{"formula": "triclinic RuP4", "xc": "SevenNet-l3i5 (machine-learned potential)", "ΔEf [eV/atom]": -0.48}
{"formula": "tetragonal AgAl2AsTe2", "sg": "I-4m2", "xc": "PET-MAD-S 1.6 (machine-learned potential)", "ΔEf [eV/atom]": -0.48}
{"formula": "orthorhombic Hf3TiIn", "sg": "Imm2", "xc": "DFT-HSE06", "ΔEf [eV/atom]": -0.08}
{"formula": "triclinic NbIO4F2", "sg": "P1", "xc": "r2SCAN+D3(BJ)", "ΔEf [eV/atom]": -1.91}
{"formula": "tetragonal ReAlPb", "sg": "P4/nmm", "xc": "vdW-DF3-opt1", "remark": "doubtful: it includes the strain energy of another functional's geometry", "ΔEf [eV/atom]": 0.24}
{"formula": "WTi5N3", "sg": "P3m1", "xc": "DFT-HSE06", "ΔEf [eV/atom]": -1.12}
{"formula": "tetragonal LaY3Ag2", "sg": "P4/mmm", "xc": "rev-vdW-DF2", "remark": "doubtful: it includes the strain energy of another functional's geometry", "ΔEf [eV/atom]": -0.22}
{"formula": "tetragonal SrAlAgSn2", "sg": "I-4m2", "xc": "DFT-HSE06", "remark": "doubtful: it includes the strain energy of another functional's geometry", "ΔEf [eV/atom]": -0.31}
{"formula": "cubic LiZrRuBi", "sg": "F-43m", "xc": "DFT-PBEsol", "ΔEf [eV/atom]": -0.40}
{"formula": "spinel ZnGa2O4", "xc": "DFT-PBEsol", "ΔEf [eV/atom]": -1.89}
{"formula": "monoclinic Pb5GeSe6", "sg": "C2/m", "xc": "DFT-PBEsol", "ΔEf [eV/atom]": -0.47}
{"formula": "tetragonal Ca2Ag", "sg": "I4/mcm", "xc": "rev-vdW-DF2", "remark": "doubtful: it includes the strain energy of another functional's geometry", "ΔEf [eV/atom]": -0.24}
{"formula": "Pt2CdGa", "sg": "P4/mmm", "xc": "LAK", "remark": "doubtful: it includes the strain energy of another functional's geometry", "ΔEf [eV/atom]": -0.52}
{"formula": "rhombohedral Hf2InN", "sg": "R-3m", "xc": "MACE-MPA-0 (machine-learned potential)", "ΔEf [eV/atom]": -1.03}
{"formula": "Nb2SnS2Se4", "sg": "P3m1", "xc": "r2SCAN+D3(BJ)", "ΔEf [eV/atom]": -0.82}
{"formula": "trigonal TiMoP2", "sg": "P-3m1", "xc": "DFT-HSE06", "ΔEf [eV/atom]": -0.95}
{"formula": "ZrNbRu", "sg": "I4mm", "xc": "DFT (LDA)", "remark": "doubtful: it includes the strain energy of another functional's geometry", "ΔEf [eV/atom]": -0.29}
{"formula": "tetragonal NbSiC", "sg": "P4/nmm", "xc": "DFT-HSE06", "remark": "doubtful: it includes the strain energy of another functional's geometry", "ΔEf [eV/atom]": -0.09}
{"formula": "orthorhombic Mg3Se2Te", "sg": "Imm2", "xc": "WC", "ΔEf [eV/atom]": -1.11}
{"formula": "RbLiGeF6", "sg": "P312", "xc": "PBEsol+D3(BJ)", "ΔEf [eV/atom]": -2.81}
{"formula": "hexagonal Zr3Ti3CuSe2", "sg": "P-62m", "xc": "DFT-PBEsol", "ΔEf [eV/atom]": -0.75}
{"formula": "rhombohedral ZnHgSn2O6", "sg": "R3", "xc": "SevenNet-l3i5+D3(BJ) (machine-learned potential)", "ΔEf [eV/atom]": -1.36}
{"formula": "monoclinic Rb2NaInI4", "sg": "P2/m", "xc": "SCAN+rVV10", "ΔEf [eV/atom]": -1.48}
{"formula": "monoclinic CdZn3TeSe3", "sg": "Pm", "xc": "DFT-HSE06", "ΔEf [eV/atom]": -0.77}